First-principles data

crystal & space group & case & theory & remark & result \\
\hline
conversion of adsorbed CHCHC(CHC)CHCH and adsorbed oxygen into adsorbed CHCHC(CHC)CHC and adsorbed OH on Ni(111) & - & - & RPBE//rev-vdW-DF2 & not checked against measurements & reaction energy with each species adsorbed separately 0.20 eV \\
initially clean (10-10) surface of AlN after 4.3 N per nm² have each been replaced by 3 Cl & - & reaction N(surface) + 3 HCl(g) → 3 Cl(surface) + NH3(g), 0.93 nm² cell & RPBE//r²SCAN+rVV10 & not checked against measurements; a rebuilt layer, which a real surface needn't reach & average reaction energy from zero to this coverage -2.54 eV; average ΔE of reaction over the coverage range from 3.2 per nm² to the present coverage -1.02 eV \\
cubic iridium & Fm-3m & substrate-free layer, 1.16 nm thick, parallel to the (100) plane, 6 atomic layers, with 6.7 H atoms/nm² adsorbed in an ordered layer on the top face & PBEsol on rescaled r²SCAN geometries & this method missed its lab check on elements' work functions & work function Φ averaged over both faces 5.65 eV \\
Si–Ge bond cleavage in SiH3-GeH3 (a cluster model of SiGe) by HF2⁻ in aqueous solution & - & 3 further explicit waters, etchant at 1 mol/L, associative path & DLPNO-CCSD(T)/CBS//B3LYP-D4 plus ωB97M-V/SMD solvation & this method missed its lab check; no saddle was found, so a constrained structure stands in for it & Gibbs free energy of TS2 (Si–Ge bond cleavage) relative to the separated reactants at 25 °C 71.0 kJ mol⁻¹ \\
gaseous MoCp2H2⁻ & - & doublet, anion of: bis(cyclopentadienyl)dihydridomolybdenum & ωB97X-D3(BJ) & the ion is at best metastable & stockholder (Hirshfeld) charge on Mo 0.32 e; least positive Hirshfeld charge on one cyclopentadienyl ligand -0.55 e; most positive Hirshfeld charge on one cyclopentadienyl ligand -0.43 e; partial charge (Hirshfeld) per terminal H on the central Mo -0.17 e; Hirshfeld spin on Mo 0.67; lowest Hirshfeld spin population on one cyclopentadienyl ligand 0.08 \\
SiMe3(OMe) adsorbed on Si(100)-(2×1), with one Cl on each dimer atom & - & coverage 0.85 per nm², intact & RPA@PBEsol//r²SCAN+rVV10 & not checked against measurements & adsorption energy E_ads (negative = exothermic) -0.28 eV \\
a-In–Ga–Zn–O with cation ratio In:Ga:Zn = 1:3:6 & - & O atom (bonded to 2 Ga and 1 Zn; 3.07 Å from the defect) at interstitial H (charge -1; as H on metal; nearest metals Zn at 1.7 Å, In at 1.9 Å, Zn at 2.8 Å, Zn at 2.9 Å and Zn at 3.2 Å) & r2SCAN meta-GGA & not checked against measurements; a learned potential made the glass; usually not the lowest form at this charge; without the cell's charged background, about 0.2 eV higher per unit of positive charge; with the core hole its sign may differ & initial-state O 1s core-level shift (CLS) from the mean O binding energy in the defect-free film 0.27 eV; initial-state O 1s core-level shift (CLS) from the same atom's binding energy in the pristine structure -0.26 eV \\
Al2O3 layer on the (001) surface of germanium & - & O atom (bonded to 3 Al at 1.77 to 1.88 Å; 6.0 Å into the amorphous Al2O3 from the interface) in a stack & r²SCAN ΔSCF on HSE06 geometries & atoms' shifts narrowly missed their lab check; one small model of the interface & O 1s core-level shift with respect to the mean binding energy in the a-Al2O3 interior 0.44 eV \\
non-crystalline TiO2 with 4.1 surface OH groups per square nanometer & - & reaction C4H12NOSi* + H2 → C4H13NOSi + H* at a full inhibitor layer of bis(dimethylamino)dimethylsilane (bound by SiMe2(NMe2)2 + H* → SiC4H12N* + C2H7N; 2.0 per nm²), 1.46 nm² cell & r²SCAN+rVV10 & one patch of a glass that a learned potential made & QTAIM charge of the reacting Ti atom at the transition state 2.26 e; QTAIM charge of the reacting O atom at the transition state -1.44 e; QTAIM charge of the reacting N atom at the transition state -1.49 e \\
cleavage of the Si–C bond in Si(OH)3-CH3, a molecular model of low-k organosilicate glass, by the NH2O⁻ ion in water & - & 3 further explicit waters, etchant at 1 mol/L, associative path & r²SCAN-D4/SMD//B3LYP-D4 & this method missed its lab check; B3LYP-D4 and ωB97M-V disagree, so the saddle may be misplaced & Gibbs energy of activation at 25 °C taken as the largest increase from the reactants or any preceding minimum 138.5 kJ mol⁻¹; log10 of the per-bond transition state theory rate in s⁻¹ at 25 °C in 1 M etchant -11.5 \\
bare W(110) & - & methoxo(methyl)bis(methylcyclopentadienyl)hafnium adsorbed on a full inhibitor layer of butanal (bound by butanal → C4H7O* + ½ H2; 4.0 per nm²), less one molecule per cell,, 1.48 nm² cell & rev-vdW-DF2//r²SCAN+rVV10 & not checked against measurements & energy of molecular adsorption, with negative values meaning bound -0.95 eV \\
He + Si system (two neutral atoms in free space) & - & lowest electronic state found, classical scattering by the repulsive part of the potential, by centre-of-mass energy & scalar-relativistic Hartree-Fock & not checked against measurements & σ_m at 100 eV 1.12 Å²; σ_m at 300 eV 0.488 Å²; σ_m at 1000 eV 0.145 Å²; σ_m at 3000 eV 0.0414 Å² \\
beta-silicon nitride & - & Cd_Si defect, in its lowest form at each charge & r2SCAN meta-GGA & the spin is unsure; the supercell may bias an open shell's anisotropy; not checked against measurements & P_min (q = 0), lowest principal value of the elastic dipole tensor P_ij (P > 0 for expansion) 18.4 eV; middle principal value of the elastic dipole tensor P_ij at q = 0 (positive = expands the crystal) 24.5 eV; maximum eigenvalue of the elastic dipole tensor P_ij for q = 0 (positive = expansive) 29.9 eV \\
wurtzite CdSe & P63mc & Ti on Cd's site & r²SCAN+rVV10 with HSE06 band edges & such peaks were too low in GaN; this method missed its lab check on levels & luminescence band maximum for radiative capture of an electron by the defect with charge +2 0.50 eV \\
Si3H8 adsorbed on Ni-terminated δ-Ni2Si(100) (axes b < a < c) & - & - & RPBE//rev-vdW-DF2 & the same calculation in rev-vdW-DF2 missed its lab check; an adsorbate has partly split & E_ads (negative if bound) -2.22 eV; formation energy relative to SiH4(g) and H2(g) -2.02 eV \\
aqueous TaO(OH)2-OTaO(OH)2 + NH3 reaction (Ta–O cleavage, Ta2O5 cluster model) & - & 3 further explicit waters, etchant at 1 mol/L, a path on which the metal first binds the new group & r²SCAN-D4/SMD//B3LYP-D4 & this method missed its lab check; the metal has fewer neighbors than in many solids, so may react far more easily than its film; the metal may hold too few waters; ωB97M-V's barriers on metals are below measured ones; forms with a further bridge, which can be much lower, were left out & Gibbs energy of activation at 25 °C taken as the largest increase from the reactants or any preceding minimum 68.3 kJ mol⁻¹; log10 of the per-bond transition state theory rate in s⁻¹ at 25 °C in 1 M etchant 0.8 \\
NCCHO(a) → HCO(a) + CN(a) on the copper (111) surface & - & - & rev-vdW-DF2 & not checked against measurements & reaction energy with each species adsorbed separately 0.11 eV \\
potassium ad-atom on a free-standing single sheet of hexagonal BN & - & - & r²SCAN+rVV10 & not checked against measurements & binding energy of the free neutral atom to the sheet (positive if bound) 0.18 eV \\
amorphous indium gallium oxide with an atomic In:Ga ratio of 1:1 & - & O atom (bonded to 1 In and 2 Ga; 3.03 Å from the defect) at interstitial H (charge -1; as H on metal; nearest metals Ga at 1.7 Å, In at 2.0 Å, Ga at 2.7 Å, In at 3.3 Å and In at 3.3 Å) & LAK on r²SCAN geometries & such values missed their lab check; a learned potential made the glass; usually not the lowest form at this charge & ¹⁷O quadrupole coupling C_Q (eQV_zz/h) 5.27 MHz \\
4-layer stack of H-MoTe2 in AbA CaC AbA BcB stacking & - & sites lettered from the bottom, anions in capitals & rev-vdW-DF2 with spin-orbit coupling & not checked against measurements & layer 1 contribution to the CBM (layers counted from the bottom) 17 %; layer 2 contribution to the CBM (layers counted from the bottom) 48 %; layer 3 contribution to the CBM (layers counted from the bottom) 28 %; layer 4 contribution to the CBM (layers counted from the bottom) 7 % \\
Cu monomer on Ru(0001) with a quarter of the first-layer atoms replaced by Ir & - & - & transition-state theory on RPBE with r²SCAN+rVV10's prefactor & not checked against measurements; the added element's arrangement is assumed & single-path hopping rate in the most favorable direction at 25 °C 1e+10 s⁻¹; single-path hopping rate in the most favorable direction at 100 °C 2.9e+10 s⁻¹; single-path hopping rate in the most favorable direction at 250 °C 9.9e+10 s⁻¹ \\
wurtzite ZnO & P63mc & P on O's site, charge -1, no free-carrier scattering, 1e20 defects/cm³, averaged over directions & r²SCAN + T-matrix and Boltzmann transport & this method missed its lab check on dopants that give free carriers; the defect's scattering is probably a little low; the change in the bonds probably reaches beyond the atoms calculated & κ_lat at 300 K with boundary scattering (L = 20 nm) 9.27 W/m·K; κ_lat at 300 K with boundary scattering (L = 100 nm) 16.5 W/m·K; κ_lat at 300 K with boundary scattering (L = 1000 nm) 25.1 W/m·K \\
OH-covered bixbyite In2O3(111), bridging OH site density 3.4 per nm² & - & reaction O-H* + O-ZnEt* → (O)2Zn* + C2H6 (later ligand exchange; following O-H* + ZnEt2 → O-ZnEt* + C2H6; the grafted Zn is bonded to one O and one OH of the surface), 1.78 nm² cell & ωB97M-V//r²SCAN+rVV10 & not checked against measurements & ΔE_rxn (separated products, best site found) 1.34 eV \\
gas-phase dissociative electron attachment e⁻ + Au(CNMe) → Au⁻ + CNMe & - & CNMe: methyl isocyanide & r²SCAN-D4//ωB97X-D3(BJ) & not checked against measurements & thermochemical threshold at 0 K -0.91 eV \\
reaction Rh(cod)(Cp)* + O* → Rh(cyclo[CH2CH2CHCHCH2CHCHCH])(Cp)* + OH* on Rh(111) & - & cod: 1,5-cyclooctadiene & harmonic transition-state theory on rev-vdW-DF2 & this method missed its lab check on barriers; a bond is so stretched that an adsorbate may be little more than its pieces; DFT didn't follow the whole path & log10 of the reverse rate constant in s⁻¹ at 300 °C, per site at unit coverages -9.5 \\
aqueous cleavage of the Si-O bond of Si(C2H5)(OH)2-OSiH3 (a cluster model of a low-k film or a silane's monolayer) by water (helped by H3PO4) & - & 3 further explicit waters, etchant at 1 mol/L, associative path & r²SCAN-D4/SMD//B3LYP-D4 & this method missed its lab check & Gibbs energy of activation at 25 °C taken as the largest increase from the reactants or any preceding minimum 87.2 kJ mol⁻¹; log10 of the per-bond transition state theory rate in s⁻¹ at 25 °C in 1 M etchant -2.5 \\
tetragonal SrAg2Si2 & I4/mmm & - & RPBE & not checked against measurements & (ρ₀λ)_a, constant mean free path 18.3 ×10⁻¹⁶ Ω m²; ρ₀λ product along c (constant mean free path approximation) 12.5 ×10⁻¹⁶ Ω m²; directionally averaged resistivity–mean free path product, constant-λ approximation 15.8 ×10⁻¹⁶ Ω m² \\
a-In–Ga–Zn–O with cation ratio In:Ga:Zn = 3:2:1 & - & Zn atom (bonded to 4 O at 1.89 to 2.05 Å) (the lower in coupling of 2 such), defect-free, quenched sample 2 & HSE06 on r²SCAN geometries & such values missed their lab check; a learned potential made the glass & QCC C_Q for Zn-67 -28.2 MHz \\
theta-CuAl2 & I4/mcm & Zn on Al's site & RPBE & not checked against measurements & relaxation volume -0.2 Å³; biaxial strain coefficient of the formation energy, (001) plane, tensile strain positive -15 meV/%; ∂E_form/∂ε for [100] uniaxial loading with free lateral relaxation, tensile strain positive -5 meV/% \\
Al2O3 (amorphous, bare surface) & - & reaction Hf(NEtMe)4 → Hf(NEtMe)3* + NEtMe* (Hf(NEtMe)4 = tetrakis(ethylmethylamido)hafnium), 1.11 nm² cell & r²SCAN+rVV10 & an unconfirmed saddle; crowded by its periodic images; one patch of a glass that a learned potential made & QTAIM charge of the reacting Al atom at the transition state 2.56 e; QTAIM charge of the reacting O atom at the transition state -1.67 e; QTAIM charge of the reacting Hf atom at the transition state 2.49 e; QTAIM charge of the reacting N atom at the transition state -1.47 e \\
N dopant at the O site of amorphous In-Zn-O with cation ratio In:Zn = 1:1 & - & at an O site originally bonded to In at 2.08 Å, In at 2.09 Å, In at 2.26 Å, In at 2.33 Å, Fermi level at the conduction band minimum, against ½N2 and ½O2 & HSE06 hybrid DFT & a learned potential made the glass; not checked against measurements, and a related check on crystals missed; one site in one model & ΔE_f (charge +1) 5.83 eV \\
the gas-phase dissociative electron attachment e⁻ + NH2Br → NHBr + H⁻ & - & - & CCSD(T)//ωB97X-D3(BJ) & not checked against measurements & thermochemical threshold at 0 K 3.23 eV \\